Relaxed structures from a DFT study of N2O adsorbed on Ru(0001) precovered with 2.9 tmm per nm²

They can include metastable forms and reference structures, such as a clean host or a free molecule. Learned potentials proposed many of the starting structures, and made any amorphous part.

A slab (C12H18N2ORu64), relaxed in rev-vdW-DF2 with the first 32 atoms held:
97
Lattice="10.8425 0 0 -5.4212 9.3898 0 0 0 25" pbc="T T F"
Ru 0 1.565 6
Ru 2.711 1.565 6
Ru 5.421 1.565 6
Ru 8.132 1.565 6
Ru -1.355 3.912 6
Ru 1.355 3.912 6
Ru 4.066 3.912 6
Ru 6.777 3.912 6
Ru -2.711 6.26 6
Ru 0 6.26 6
Ru 2.711 6.26 6
Ru 5.421 6.26 6
Ru -4.066 8.607 6
Ru -1.355 8.607 6
Ru 1.355 8.607 6
Ru 4.066 8.607 6
Ru 1.355 0.783 8.138
Ru 4.066 0.783 8.138
Ru 6.777 0.783 8.138
Ru 9.487 0.783 8.138
Ru 0 3.13 8.138
Ru 2.711 3.13 8.138
Ru 5.421 3.13 8.138
Ru 8.132 3.13 8.138
Ru -1.355 5.477 8.138
Ru 1.355 5.477 8.138
Ru 4.066 5.477 8.138
Ru 6.777 5.477 8.138
Ru -2.711 7.825 8.138
Ru 0 7.825 8.138
Ru 2.711 7.825 8.138
Ru 5.421 7.825 8.138
Ru 6.797 3.923 10.247
Ru 5.416 1.535 10.264
Ru -0.002 1.571 10.276
Ru 2.739 1.554 10.296
Ru 8.138 1.561 10.267
Ru -1.339 3.908 10.263
Ru 1.353 3.921 10.281
Ru 4.059 3.918 10.253
Ru -2.702 6.258 10.263
Ru 0.014 6.257 10.255
Ru 2.709 6.263 10.283
Ru 5.428 6.259 10.26
Ru -4.056 8.6 10.267
Ru -1.35 8.61 10.255
Ru 1.364 8.613 10.265
Ru 4.062 8.612 10.251
Ru 1.342 0.796 12.3
Ru 2.705 3.11 12.324
Ru 8.142 3.104 12.302
Ru 5.432 3.172 12.278
Ru 4.064 5.47 12.306
Ru 6.787 5.499 12.3
Ru -2.715 7.845 12.345
Ru 5.45 7.805 12.344
Ru 0.018 7.859 12.345
Ru 6.814 0.846 12.354
Ru 9.506 0.779 12.364
Ru -0.006 3.131 12.362
Ru -1.381 5.48 12.357
Ru 1.35 5.511 12.377
Ru 2.731 7.822 12.372
Ru 3.989 0.846 12.536
N -2.031 8.743 13.991
N -0.712 8.478 14.149
C 6.592 2.062 14.317
C 4.037 2.151 14.342
C 5.395 4.273 14.259
C 5.347 2.832 14.372
C 9.749 0.524 14.494
H 3.201 2.886 14.489
C -0.056 3.3 14.509
C -0.129 4.739 14.501
C -1.428 5.375 14.519
C 1.087 5.512 14.526
C 3.061 7.762 14.516
C 5.577 7.768 14.514
C 4.319 8.468 14.496
H 4.489 4.816 14.585
H 6.324 4.77 14.589
H 7.475 2.613 14.688
H -0.14 0.933 14.842
H 6.541 1.054 14.772
H -0.954 2.824 14.905
H 0.864 2.878 14.936
H -2.236 4.725 14.878
H 0.968 6.532 14.898
H 3.143 6.734 14.878
H 5.551 6.753 14.917
H -4.397 8.339 14.858
H 8.889 0.982 14.995
H 1.94 4.985 14.975
H -1.475 6.373 14.957
H 2.213 8.296 14.963
H 3.889 1.344 15.077
O -0.168 8.612 15.27

A slab (C12H18N2ORu64), relaxed in rev-vdW-DF2 with the first 32 atoms held:
97
Lattice="10.8425 0 0 -5.4212 9.3898 0 0 0 25" pbc="T T F"
Ru 0 1.565 6
Ru 2.711 1.565 6
Ru 5.421 1.565 6
Ru 8.132 1.565 6
Ru -1.355 3.912 6
Ru 1.355 3.912 6
Ru 4.066 3.912 6
Ru 6.777 3.912 6
Ru -2.711 6.26 6
Ru 0 6.26 6
Ru 2.711 6.26 6
Ru 5.421 6.26 6
Ru -4.066 8.607 6
Ru -1.355 8.607 6
Ru 1.355 8.607 6
Ru 4.066 8.607 6
Ru 1.355 0.783 8.138
Ru 4.066 0.783 8.138
Ru 6.777 0.783 8.138
Ru 9.487 0.783 8.138
Ru 0 3.13 8.138
Ru 2.711 3.13 8.138
Ru 5.421 3.13 8.138
Ru 8.132 3.13 8.138
Ru -1.355 5.477 8.138
Ru 1.355 5.477 8.138
Ru 4.066 5.477 8.138
Ru 6.777 5.477 8.138
Ru -2.711 7.825 8.138
Ru 0 7.825 8.138
Ru 2.711 7.825 8.138
Ru 5.421 7.825 8.138
Ru -0.013 1.578 10.249
Ru 2.733 1.577 10.244
Ru 5.433 6.264 10.232
Ru 5.441 1.559 10.265
Ru 8.125 1.571 10.286
Ru -1.362 3.918 10.279
Ru 1.36 3.913 10.262
Ru 4.074 3.906 10.273
Ru 6.788 3.92 10.27
Ru -2.716 6.262 10.274
Ru -0.006 6.266 10.257
Ru 2.707 6.263 10.267
Ru -4.054 8.596 10.253
Ru -1.339 8.598 10.267
Ru 1.362 8.605 10.288
Ru 4.082 8.594 10.288
Ru 4.083 0.751 12.299
Ru 9.482 0.776 12.323
Ru 1.375 0.861 12.267
Ru -0.015 3.129 12.297
Ru 2.72 3.141 12.3
Ru 4.016 5.461 12.315
Ru 6.775 0.776 12.371
Ru 5.39 3.113 12.354
Ru 8.112 3.169 12.374
Ru 1.334 5.429 12.351
Ru -1.395 5.497 12.37
Ru 6.746 5.516 12.37
Ru 0.037 7.814 12.384
Ru 2.756 7.789 12.385
Ru -2.674 7.907 12.359
Ru 5.439 7.987 12.415
N 5.315 6.388 13.598
C 1.367 1.866 14.286
O 3.366 7.296 14.35
C -2.836 9.046 14.33
C 5.453 9.139 14.325
C 1.339 0.43 14.366
N 4.191 6.186 14.357
H 10.03 0.47 14.488
C 6.708 0.944 14.521
C 6.601 2.38 14.502
C 5.304 3.013 14.513
C 7.796 3.185 14.512
C 1.213 5.262 14.504
C -1.251 5.549 14.526
C 0.064 6.134 14.497
C 0.226 7.566 14.525
H 0.442 2.376 14.599
H 2.28 2.392 14.611
H 3.463 0.235 14.672
H 5.821 0.449 14.917
H 7.638 0.536 14.936
H 4.489 2.378 14.882
H 5.254 4.033 14.906
H 7.623 4.207 14.858
H 0.993 4.256 14.863
H -1.25 4.536 14.924
H 2.127 5.681 14.923
H 1.21 7.882 14.873
H -2.872 8.078 14.859
H 8.663 2.708 14.99
H -2.046 6.169 14.954
H -0.6 8.094 15.01
H 5.307 8.331 15.052

A slab (C12H18N2ORu64), relaxed in rev-vdW-DF2 with the first 32 atoms held:
97
Lattice="10.8425 0 0 -5.4212 9.3898 0 0 0 25" pbc="T T F"
Ru 0 1.565 6
Ru 2.711 1.565 6
Ru 5.421 1.565 6
Ru 8.132 1.565 6
Ru -1.355 3.912 6
Ru 1.355 3.912 6
Ru 4.066 3.912 6
Ru 6.777 3.912 6
Ru -2.711 6.26 6
Ru 0 6.26 6
Ru 2.711 6.26 6
Ru 5.421 6.26 6
Ru -4.066 8.607 6
Ru -1.355 8.607 6
Ru 1.355 8.607 6
Ru 4.066 8.607 6
Ru 1.355 0.783 8.138
Ru 4.066 0.783 8.138
Ru 6.777 0.783 8.138
Ru 9.487 0.783 8.138
Ru 0 3.13 8.138
Ru 2.711 3.13 8.138
Ru 5.421 3.13 8.138
Ru 8.132 3.13 8.138
Ru -1.355 5.477 8.138
Ru 1.355 5.477 8.138
Ru 4.066 5.477 8.138
Ru 6.777 5.477 8.138
Ru -2.711 7.825 8.138
Ru 0 7.825 8.138
Ru 2.711 7.825 8.138
Ru 5.421 7.825 8.138
Ru -0.005 1.548 10.25
Ru 2.726 1.568 10.243
Ru 5.438 1.55 10.25
Ru 5.428 6.263 10.235
Ru 8.134 1.558 10.273
Ru -1.362 3.913 10.273
Ru 1.357 3.91 10.272
Ru 4.066 3.902 10.266
Ru 6.787 3.914 10.261
Ru -2.717 6.251 10.274
Ru -0.004 6.261 10.259
Ru 2.702 6.261 10.27
Ru -4.069 8.599 10.269
Ru -1.331 8.598 10.257
Ru 1.366 8.604 10.287
Ru 4.079 8.586 10.284
Ru 1.44 0.808 12.334
Ru 4.07 0.761 12.281
Ru 9.534 0.837 12.349
Ru -0.028 3.094 12.308
Ru 2.717 3.129 12.3
Ru 5.372 3.1 12.337
Ru 3.996 5.445 12.313
Ru -2.668 7.833 12.291
Ru 6.776 0.778 12.367
Ru 8.084 3.178 12.364
Ru 1.324 5.425 12.361
Ru -1.401 5.489 12.367
Ru 6.741 5.493 12.364
Ru 0.028 7.817 12.375
Ru 2.765 7.804 12.395
Ru 5.481 7.967 12.473
N 5.291 6.332 13.596
C -0.47 1.565 14.265
C 0.732 0.744 14.435
C 2.038 1.325 14.436
N 4.161 6.152 14.357
O 3.366 7.287 14.351
C 6.657 1.004 14.513
C 6.489 2.438 14.486
H -0.288 2.65 14.465
C 5.168 3.006 14.495
C 7.637 3.315 14.479
C 1.144 5.276 14.518
C -1.329 5.617 14.524
C 0.003 6.165 14.503
C 0.174 7.597 14.524
C -4.875 8.691 14.53
H 2.123 2.398 14.667
H 2.86 0.719 14.834
H 4.38 2.332 14.842
H 7.386 4.339 14.777
H 5.78 0.486 14.901
H 9.509 1.253 14.871
H 5.065 4.023 14.885
H 0.914 4.267 14.877
H 2.06 5.684 14.945
H -2.107 6.29 14.906
H 1.15 7.924 14.882
H -3.987 8.143 14.879
H 7.588 0.627 14.951
H 8.504 2.931 15.024
H -1.385 4.622 14.959
H -0.67 8.136 14.975
H 5.059 8.392 15.067

A slab (C12H18N2ORu64), relaxed in rev-vdW-DF2 with the first 32 atoms held:
97
Lattice="10.8425 0 0 -5.4212 9.3898 0 0 0 25" pbc="T T F"
Ru 0 1.565 6
Ru 2.711 1.565 6
Ru 5.421 1.565 6
Ru 8.132 1.565 6
Ru -1.355 3.912 6
Ru 1.355 3.912 6
Ru 4.066 3.912 6
Ru 6.777 3.912 6
Ru -2.711 6.26 6
Ru 0 6.26 6
Ru 2.711 6.26 6
Ru 5.421 6.26 6
Ru -4.066 8.607 6
Ru -1.355 8.607 6
Ru 1.355 8.607 6
Ru 4.066 8.607 6
Ru 1.355 0.783 8.138
Ru 4.066 0.783 8.138
Ru 6.777 0.783 8.138
Ru 9.487 0.783 8.138
Ru 0 3.13 8.138
Ru 2.711 3.13 8.138
Ru 5.421 3.13 8.138
Ru 8.132 3.13 8.138
Ru -1.355 5.477 8.138
Ru 1.355 5.477 8.138
Ru 4.066 5.477 8.138
Ru 6.777 5.477 8.138
Ru -2.711 7.825 8.138
Ru 0 7.825 8.138
Ru 2.711 7.825 8.138
Ru 5.421 7.825 8.138
Ru 0.012 1.559 10.246
Ru 2.716 6.261 10.244
Ru 4.076 8.602 10.239
Ru 2.715 1.568 10.251
Ru 5.439 1.551 10.251
Ru 8.138 1.553 10.25
Ru -1.36 3.913 10.25
Ru 1.363 3.916 10.295
Ru 4.059 3.902 10.256
Ru 6.789 3.919 10.255
Ru -2.686 6.257 10.286
Ru 0 6.26 10.311
Ru 5.428 6.267 10.258
Ru -4.072 8.609 10.273
Ru -1.337 8.599 10.269
Ru 1.358 8.61 10.282
Ru 1.399 0.732 12.343
Ru 4.117 0.836 12.329
Ru 9.54 0.854 12.314
Ru -0.014 3.105 12.313
Ru 5.428 3.117 12.277
Ru 8.072 3.183 12.345
Ru 4.147 5.428 12.325
Ru 1.418 5.502 12.343
Ru 6.796 5.52 12.305
Ru -2.737 7.823 12.312
Ru 2.7 7.764 12.327
Ru 6.849 0.778 12.366
Ru 2.661 3.124 12.372
Ru -1.32 5.491 12.411
Ru -0.011 7.843 12.389
Ru 5.391 7.847 12.367
C 9.654 1.907 14.252
N -1.097 5.727 14.349
C 2.667 6.763 14.319
C 1.882 0.405 14.423
C 4.207 1.274 14.449
C 8.206 2.06 14.421
H -0.662 2.881 14.417
C 4.779 5.334 14.392
C 4.12 6.621 14.42
O -0.154 7.761 14.407
C 7.378 0.863 14.484
C 2.792 1.532 14.466
C 2.294 2.893 14.517
C 7.635 3.366 14.495
H 2.112 5.808 14.49
C 4.984 7.782 14.508
H 5.853 5.408 14.632
H 4.822 2.139 14.733
H -3.046 8.833 14.659
H 1.251 2.986 14.831
H 6.584 3.399 14.8
H 2.514 9.367 14.794
H 4.544 0.324 14.88
H 10.123 1.145 14.882
H 8.252 4.186 14.877
H 4.309 4.494 14.902
H 2.176 7.55 14.901
H 4.49 8.685 14.867
H 0.954 0.519 14.988
N -0.675 6.628 15.048
H 5.937 7.59 15.015
H 6.455 0.961 15.058
H 2.922 3.596 15.068

A slab (C12H18N2ORu64), relaxed in rev-vdW-DF2 with the first 32 atoms held:
97
Lattice="10.8425 0 0 -5.4212 9.3898 0 0 0 25" pbc="T T F"
Ru 0 1.565 6
Ru 2.711 1.565 6
Ru 5.421 1.565 6
Ru 8.132 1.565 6
Ru -1.355 3.912 6
Ru 1.355 3.912 6
Ru 4.066 3.912 6
Ru 6.777 3.912 6
Ru -2.711 6.26 6
Ru 0 6.26 6
Ru 2.711 6.26 6
Ru 5.421 6.26 6
Ru -4.066 8.607 6
Ru -1.355 8.607 6
Ru 1.355 8.607 6
Ru 4.066 8.607 6
Ru 1.355 0.783 8.138
Ru 4.066 0.783 8.138
Ru 6.777 0.783 8.138
Ru 9.487 0.783 8.138
Ru 0 3.13 8.138
Ru 2.711 3.13 8.138
Ru 5.421 3.13 8.138
Ru 8.132 3.13 8.138
Ru -1.355 5.477 8.138
Ru 1.355 5.477 8.138
Ru 4.066 5.477 8.138
Ru 6.777 5.477 8.138
Ru -2.711 7.825 8.138
Ru 0 7.825 8.138
Ru 2.711 7.825 8.138
Ru 5.421 7.825 8.138
Ru 8.14 1.582 10.245
Ru -2.712 6.267 10.248
Ru 4.08 8.596 10.249
Ru -0.008 1.564 10.265
Ru 2.72 1.573 10.279
Ru 5.425 1.565 10.258
Ru -1.34 3.907 10.264
Ru 1.364 3.905 10.272
Ru 4.07 3.902 10.254
Ru 6.782 3.913 10.282
Ru 0.006 6.268 10.255
Ru 2.723 6.259 10.26
Ru 5.433 6.261 10.272
Ru -4.049 8.604 10.281
Ru -1.354 8.608 10.252
Ru 1.368 8.6 10.265
Ru 1.36 0.823 12.318
Ru 6.787 0.794 12.289
Ru 8.134 3.104 12.341
Ru -1.341 5.433 12.319
Ru 1.307 5.45 12.339
Ru 4.076 5.518 12.347
Ru 6.82 5.468 12.302
Ru 2.705 7.81 12.3
Ru 5.433 7.827 12.322
Ru 9.416 0.73 12.393
Ru 4.068 0.773 12.361
Ru 2.765 3.156 12.387
Ru 5.46 3.158 12.36
Ru -2.683 7.774 12.362
Ru 0.036 7.852 12.351
Ru 0.068 3.099 12.47
N -0.056 4.814 13.768
H 1.132 0.998 14.332
C 0.295 1.765 14.259
C 8.581 1.782 14.342
C 4.361 9.011 14.348
C 9.843 1.067 14.419
C 3.999 0.46 14.497
C 2.999 3.507 14.524
C 5.54 3.627 14.474
C 4.233 4.278 14.491
C 4.159 5.714 14.514
C -2.416 7.558 14.516
C 0.111 7.901 14.518
C -1.24 8.41 14.492
H 8.618 2.867 14.587
H 5.295 8.472 14.586
H 7.71 1.277 14.781
H 6.369 4.291 14.769
H -2.25 6.524 14.842
H 3.468 8.522 14.758
H 3.03 0.757 14.907
H 2.143 4.081 14.895
H 3.225 6.135 14.902
H 5.059 6.231 14.861
H 0.268 6.904 14.929
H 0.85 8.627 14.879
H 4.824 1.009 14.963
H 0.551 2.516 15.017
H 3.09 2.543 15.022
H 5.602 2.673 15.007
H -3.289 8.016 14.997
N -0.102 4.699 15.09
O -1.233 4.643 15.621

A slab (C12H18N2ORu64), relaxed in rev-vdW-DF2 with the first 32 atoms held:
97
Lattice="10.8425 0 0 -5.4212 9.3898 0 0 0 25" pbc="T T F"
Ru 0 1.565 6
Ru 2.711 1.565 6
Ru 5.421 1.565 6
Ru 8.132 1.565 6
Ru -1.355 3.912 6
Ru 1.355 3.912 6
Ru 4.066 3.912 6
Ru 6.777 3.912 6
Ru -2.711 6.26 6
Ru 0 6.26 6
Ru 2.711 6.26 6
Ru 5.421 6.26 6
Ru -4.066 8.607 6
Ru -1.355 8.607 6
Ru 1.355 8.607 6
Ru 4.066 8.607 6
Ru 1.355 0.783 8.138
Ru 4.066 0.783 8.138
Ru 6.777 0.783 8.138
Ru 9.487 0.783 8.138
Ru 0 3.13 8.138
Ru 2.711 3.13 8.138
Ru 5.421 3.13 8.138
Ru 8.132 3.13 8.138
Ru -1.355 5.477 8.138
Ru 1.355 5.477 8.138
Ru 4.066 5.477 8.138
Ru 6.777 5.477 8.138
Ru -2.711 7.825 8.138
Ru 0 7.825 8.138
Ru 2.711 7.825 8.138
Ru 5.421 7.825 8.138
Ru 0.017 6.27 10.249
Ru -0.001 1.572 10.262
Ru 2.716 1.568 10.258
Ru 5.42 1.569 10.258
Ru 8.139 1.566 10.255
Ru -1.35 3.892 10.253
Ru 1.354 3.907 10.278
Ru 4.072 3.906 10.262
Ru 6.785 3.906 10.278
Ru -2.716 6.269 10.256
Ru 2.723 6.265 10.278
Ru 5.424 6.264 10.284
Ru -4.063 8.603 10.279
Ru -1.35 8.609 10.274
Ru 1.363 8.606 10.278
Ru 4.072 8.612 10.258
Ru 1.346 0.798 12.3
Ru 6.787 0.796 12.299
Ru 1.39 5.473 12.307
Ru 4.066 5.471 12.307
Ru 6.757 5.45 12.325
Ru -1.345 5.555 12.316
Ru -2.727 7.834 12.309
Ru 0.022 7.836 12.305
Ru 4.06 0.743 12.355
Ru 9.488 0.808 12.376
Ru 2.694 3.123 12.364
Ru 5.428 3.116 12.366
Ru 0.002 3.193 12.373
Ru 8.12 3.188 12.358
Ru 2.707 7.826 12.378
Ru 5.428 7.821 12.379
C 8.14 4.191 14.322
C -0.167 4.061 14.401
C -1.397 4.864 14.402
C -1.333 6.299 14.421
C 9.506 0.602 14.532
C 4.029 0.747 14.52
C 4.037 2.194 14.508
C 2.79 2.93 14.517
C 5.293 2.917 14.514
C 2.796 7.831 14.549
C 4.064 8.537 14.527
H 7.3 4.872 14.586
C 5.315 7.801 14.552
H 0.712 4.639 14.737
H -2.237 6.844 14.73
H -0.399 6.765 14.762
H 3.116 0.28 14.91
H 4.943 0.27 14.893
H -0.412 1.032 14.939
H 6.145 2.339 14.894
H 1.927 2.367 14.893
H 8.045 3.273 14.924
H 5.246 6.776 14.935
H 1.95 8.409 14.938
H 8.612 1.072 14.959
H -0.233 3.119 14.968
H 2.854 3.936 14.953
H 5.242 3.921 14.955
H 2.83 6.811 14.951
H -4.677 8.35 14.976
N 6.835 0.865 17.307
O 0.271 8.229 17.28
N 0.856 9.265 17.3

A slab (C12H18N2ORu64), relaxed in rev-vdW-DF2 with the first 32 atoms held:
97
Lattice="10.8425 0 0 -5.4212 9.3898 0 0 0 25" pbc="T T F"
Ru 0 1.565 6
Ru 2.711 1.565 6
Ru 5.421 1.565 6
Ru 8.132 1.565 6
Ru -1.355 3.912 6
Ru 1.355 3.912 6
Ru 4.066 3.912 6
Ru 6.777 3.912 6
Ru -2.711 6.26 6
Ru 0 6.26 6
Ru 2.711 6.26 6
Ru 5.421 6.26 6
Ru -4.066 8.607 6
Ru -1.355 8.607 6
Ru 1.355 8.607 6
Ru 4.066 8.607 6
Ru 1.355 0.783 8.138
Ru 4.066 0.783 8.138
Ru 6.777 0.783 8.138
Ru 9.487 0.783 8.138
Ru 0 3.13 8.138
Ru 2.711 3.13 8.138
Ru 5.421 3.13 8.138
Ru 8.132 3.13 8.138
Ru -1.355 5.477 8.138
Ru 1.355 5.477 8.138
Ru 4.066 5.477 8.138
Ru 6.777 5.477 8.138
Ru -2.711 7.825 8.138
Ru 0 7.825 8.138
Ru 2.711 7.825 8.138
Ru 5.421 7.825 8.138
Ru 2.697 1.573 10.241
Ru -0.017 1.584 10.255
Ru 5.439 1.586 10.252
Ru 8.134 1.577 10.261
Ru -1.361 3.918 10.262
Ru 1.362 3.904 10.271
Ru 4.071 3.91 10.299
Ru 6.785 3.921 10.263
Ru 0.007 6.244 10.271
Ru 5.431 6.243 10.262
Ru -2.704 6.253 10.28
Ru 2.724 6.251 10.27
Ru -4.063 8.6 10.265
Ru -1.347 8.595 10.256
Ru 1.36 8.604 10.265
Ru 4.071 8.609 10.266
Ru 6.765 0.73 12.331
Ru 1.304 0.77 12.299
Ru 4.093 0.777 12.274
Ru 9.491 0.788 12.305
Ru 1.396 5.481 12.345
Ru 0.018 7.818 12.294
Ru 2.709 7.828 12.292
Ru 5.412 7.869 12.346
Ru -0.003 3.14 12.374
Ru 2.726 3.099 12.375
Ru 5.441 3.119 12.383
Ru 8.133 3.082 12.366
Ru -1.358 5.485 12.364
Ru 4.074 5.504 12.373
Ru 6.796 5.531 12.387
Ru -2.675 7.874 12.35
N 2.624 1.347 13.67
N 3.464 0.496 14.305
O -2.421 8.577 14.307
C 8.021 2.428 14.43
C 6.593 0.402 14.494
C 6.691 1.836 14.474
C 5.543 2.726 14.52
C 0.171 3.327 14.526
C 0.077 4.772 14.498
C -1.169 5.493 14.513
C 1.302 5.521 14.489
C 4.2 5.959 14.492
C 6.712 6.049 14.501
C 5.43 6.726 14.49
C 5.353 8.161 14.514
H 8.799 1.693 14.694
H 1.154 2.955 14.836
H 3.354 6.564 14.831
H -3.312 6.687 14.833
H 0.218 9.36 14.81
H 4.622 2.278 14.898
H -2.015 4.965 14.944
H 2.149 4.968 14.895
H -1.101 6.532 14.863
H 1.226 6.548 14.871
H 4.402 8.58 14.866
H -4.601 8.699 14.851
H 2.055 9.266 14.875
H -0.638 2.807 15.034
H 8.133 3.344 15.023
H 5.764 3.682 14.996
H 4.243 4.991 15.004
H 6.712 5.085 15.02
